Computed values

β-Si3N4 (P63/m), O on N's site, 2c (on the threefold axis) N site, charge -1 by r2SCAN + T-matrix (remark: not checked against measurements; the defect's scattering is probably a little low; a charged defect's resonance can depend on the cell's size; this method makes the pure crystal's conductivity far too high) -> lowest-lying phonon scattering resonance frequency, phase-shift derived, sharp or broad 5.4 THz
bixbyite In2O3 (Ia-3), interstitial Si, charge +4 by r2SCAN + T-matrix (remark: not checked against measurements; the defect's scattering is probably a little low; a charged defect's resonance can depend on the cell's size) -> lowest-lying phonon scattering resonance frequency, phase-shift derived, sharp or broad 2.1 THz